Computed values

first transition state in the aqueous cleavage of the Si-C bond of Si(OH)F2-CH3 (a cluster model of a low-k organosilicate) by F⁻ with NH4⁺, 3 further explicit waters, etchant at 1 mol/L, its parts already together, associative path; at this point: Si-F forms | B3LYP-D4/C-PCM | Si-C distance (bond to the leaving group) 1.846 Å | magnitude of the imaginary frequency 165 cm-1 | Si-F distance (forming bond) 2.250 Å | angle between the forming bond and the bond to the leaving group 83 degrees
bixbyite Y2O3, Ge-vacancy pair (Ge_Y–V_O), charge -2, spin 1/2, on the Y site with 6 O at a mean 2.28 Å, about C1 symmetry, nucleus: Y with 5 O at 2.20 to 2.36 Å and 1 Ge at 2.94 Å, 2.94 Å from the atom with the most spin | HSE06 | net spin on the atom (in its Voronoi cell) 0.089 electrons | net s spin on the atom (in its PAW sphere) 0.009 electrons | net p spin on the atom (in its PAW sphere) 0.025 electrons | net d spin on the atom (in its PAW sphere) 0.049 electrons | net f spin on the atom (in its PAW sphere) 0.003 electrons
bare wurtzite ZnO(10-10), ordered monolayer of the phosphonic acid C11H23O3P (R-PO(OH)2 → RPO3H* + H*, R = undec-10-enyl, H* on a surface anion) | rev-vdW-DF2 (remark: not checked against measurements; a small difference, which magnifies errors; at one density or more, a proton has passed between the heads, so the equation gives their average form) | reaction energy per added molecule (on going from 2.98 to 3.98 per nm², negative if favourable) -2.7 eV
CH3CH2CH* → CH3CH2C* + H* on Ir(100) | RPBE//rev-vdW-DF2 (remark: not checked against measurements) | reaction energy (each species adsorbed separately) -0.71 eV
4H-SiC, S-Si pair (S_C–Si_C), 4H polytype, charge +2, C1 symmetry, local vibrational mode: the 2nd highest of 3, in a phonon gap | r²SCAN (remark: its lab check passed, but had no case like this) | harmonic wavenumber 684 cm-1 | harmonic wavenumber (³⁰Si in place of ²⁸Si at the defect's Si) 673 cm-1 | harmonic wavenumber (³⁰Si in place of ²⁸Si at a Si 2.14 Å from the defect's Si) 677 cm-1
silicon diffusion along the CSL heterointerface of Cu(111) and β-phase Si3N4(0001), 9:1 heterointerface supercell, azimuthal angle 0°, misfit strain of -0.3% and -0.3% accommodated in Si3N4 | PBEsol (remark: the same calculation in r2SCAN missed its lab check; an idealized interface) | segregation energy from its most stable site in bulk Cu (negative if bound) -0.26 eV
In-Ga-Zn oxide (amorphous, 3:2:1 metal atomic ratio), Ga atom (bonded to 4 O at 1.79 to 1.93 Å), defect-free, melt-quenched sample 6 | r²SCAN with semicore states (remark: such values missed their lab check; a learned potential made the glass) | quadrupole coupling C_Q of ⁷¹Ga 22.5 MHz
fivefold-coordinated site on the α-AlF3 (01-12) surface, top Al atom (originally bonded to 5 F) carrying 3 acnac (the surface has 3 F fewer; acnac = 4-iminopent-2-en-2-olate), surface area of 1.92 nm² per cell | r²SCAN+rVV10 (remark: a state may be metastable) | Bader charge of the Al atom 2.57 e | total Bader charge of the ligands -2.41 e | outward displacement of the Al atom 3.31 Å | number of the Al atom's remaining bonds to the surface 0
w-AlN, Ca-S pair (Ca_Al–S_N), charge +1, spin 1/2, about Cs symmetry, nucleus: S with 3 Al at 2.18 to 2.19 Å and 1 Ca at 2.47 Å, part of the defect, 3.52 Å from the atom with the most spin | PBEsol on HSE06 geometries | quadrupole coupling eQVzz/h of ³³S 7.33 MHz | net spin on the atom (in its Voronoi cell) 0.002 electrons
SiO2 on Si0.75Ge0.25(001) strained to Si, Si atom (bonded to 3 Si at 2.33 to 2.34 Å and 1 Ge at 2.39 Å; 2.9 Å from the defect's centre; 7.8 Å into the Si0.75Ge0.25 from the interface) at interstitial H (charge +1; 8.1 Å into the Si0.75Ge0.25 from the interface) in a stack | HSE06 ΔSCF (remark: atoms' shifts narrowly missed their lab check; one small model of the interface; the alloy is an ordered stand-in; the frozen core made Si's shifts 12% too large in test molecules) | core-level Si 2p binding-energy shift (relative to the mean line inside the Si0.75Ge0.25 without the defect) 0.32 eV
gaseous c-C5F10, name: decafluorocyclopentane | binary-encounter-Bethe (BEB) theory on G0W0 levels//ωB97X-D3(BJ) (remark: not checked against measurements) | electron energy at the peak of the ionization cross section 118 eV
HfS2 (P-3m1) with 2.08% of the S sites occupied by As (6.2×10²⁰ cm⁻³), layered bulk crystal, periodic neutral dopants, pristine r2SCAN+rVV10 cell, no SOC | TASK on r²SCAN+rVV10 geometries (remark: not checked against measurements) | magnetic moment per dopant 1 μB | magnetic moment on As 0.33 μB | magnetic moment on As's neighbors 0.05 μB
the reaction Si3H8* → SiH3SiH2SiH2* + H* on Si-terminated TaSi2(10-12) precovered with 9.2 Cl per nm², 1.53 nm² cell | harmonic transition-state theory on optB88-vdW//rev-vdW-DF2 (remark: the same calculation in rev-vdW-DF2 missed its lab check on clean surfaces' barriers; the layer has a lower arrangement that the search missed; the surface itself rearranges; the layer rearranges into a higher form than its reference, and a lower one may exist; may include a further rebuilding of the surface; the layer is metastable; getting through the layer probably has a higher barrier) | log10 of the reaction probability per collision from the gas (300 °C, if the layer doesn't block it) -10.9
α-cristobalite SiO2(101) with 4.9 F per nm², Cl atom (bonded to Ta; Cl-Ta 2.32 Å; one of 4 alike) of intact adsorbed TaCl5, coverage 0.61 per nm² | r²SCAN on r²SCAN+rVV10 geometries | Bader charge of Cl (ground state) -0.51 e | Bader charge of Cl (with the core hole, counting its charge) 0.10 e | adsorbate's gain of Bader electrons with the core hole (which overstates the charge transfer) 0.05 | range of the initial-state Cl 2p3/2 shifts over the like atoms (highest less lowest) 0.05 eV
the aqueous reaction CH3C(O)OOH + SiH(NH2)2(SiH3) → CH3COOH + SiH(NH2)2(OSiH3), undissociated molecules at 1 mol/L in pure water, no explicit solvent | r²SCAN-D4/SMD//B3LYP-D4 (remark: checked against only a few measurements) | Gibbs energy of reaction at 25 °C -528.1 kJ/mol
amorphous Al2O3 surface with an OH density of 7.2 nm⁻², etch step HCl(g) → Cl (held as an anion, near the surface but with no covalent bond to it) + H (on 1 OH), with the surface's O-H formed, and O-H parted (HCl splitting its H-Cl bond, starting over Al and O), surface area of 1.11 nm² per cell | r²SCAN+rVV10 (remark: not checked against measurements; one patch of a glass that a learned potential made; the surface is metastable, as it has a lower form) | adsorption energy before reaction (negative if bound) -0.53 eV | reaction energy (from the separated reactants to the product) -1.33 eV